First-principles data

With GGA-PBEsol, we obtain for the Mg4ScSe5(100) surface [I4/mmm, No. 139] (5.8 Å film) (remark: doubtful) a mean density of states in a window of roughly ±0.2 eV centred on E_F of 0.386 states/eV per atom. Calculations on a neutral Al-site vacancy (site 1 of 2) in In3AlAs4 [Pm, No. 6] (32-atom cell, from the pure elements) with r²SCAN (remark: doubtful: it includes the strain energy of another functional's geometry) yield an E_form of 4.03 eV. Calculations on Ba6Pd2Zn [P-31m, No. 162] with MACE-MPA-0 (machine-learned potential) yield a G_Hill of 6.89 GPa, a Hill Young's modulus E_H of 17.79 GPa, an elastic stiffness constant C11 of 25.18 GPa, an elastic stiffness constant C12 of 10.92 GPa, an elastic stiffness constant C13 of 9.14 GPa and an elastic stiffness constant C33 of 20.38 GPa. With BEEF-vdW, we obtain for Nb substituting for V in V4Al5 [I4/mmm] (1 in 12) (remark: doubtful: it includes the strain energy of another functional's geometry) a substitution energy of -0.11 eV. With r2SCAN+rVV10, we obtain for NiBiSe [P2_13, No. 198] a mean density of states in a window of roughly ±0.4 eV centred on E_F of 0.473 states/eV per atom. With r²SCAN, we obtain for the Ir6Al2B(111) surface [Fm-3m, No. 225] (18.1 Å film) a specific surface energy of 2.38 J m-2. Calculations on Zn substituting for Al in SrTaIr2Al [I-4m2] (1 in 5) with HSEsol yield a mean density of states in a window of roughly ±0.4 eV centred on E_F of 0.517 states/eV per atom. Calculations on a neutral Se-site vacancy in BaTeSe2 [C2/c, No. 15] (32-atom cell) with GGA-PBEsol yield a largest displacement of a host atom of 0.344 Å. With r²SCAN, we obtain for Ta2WGe3Si3 [C2, No. 5] a minimum interatomic distance of 2.580 Å. With r²SCAN, we obtain for Ta5Rh [P4/mmm, No. 123] an a-axis lattice constant of 3.255 Å, a c of 9.768 Å, a mass density of 16.17 g/cc, an average distance from each atom to its closest neighbor of 2.810 Å and a minimum interatomic distance of 2.785 Å. Calculations on Al substituting for Fe in YFeIrSi2 [I-4m2] (1 in 5) with SCAN+rVV10 yield a mean density of states in a window of roughly ±0.4 eV centred on E_F of 0.431 states/eV per atom. Calculations on Ge6Si5C3 [Cm, No. 8] with BEEF-vdW yield a mean density of states in a window of roughly ±0.4 eV centred on E_F of 0.059 states/eV per atom. Calculations on a (111) thin film of Ti3Ga (about 9 Å thick, with Al for the outermost Ga) with WC yield a net magnetic moment μ of 0.24 μ_B/atom. With HSE06, we obtain for Li substituting for Ni in NbIrNiZn [I-4m2, No. 119] (1 in 8) (remark: doubtful: it includes the strain energy of another functional's geometry) a substitution energy of 0.55 eV. With HSE06, we obtain for the Hf5Zn(010) surface [Cmmm, No. 65] (6.5 Å film) a work function Φ of 3.57 eV. With PET-OMat-S (machine-learned potential), we obtain for Sr3CaIr2Au2In8 [Cm, No. 8] a B_0 of 53 GPa.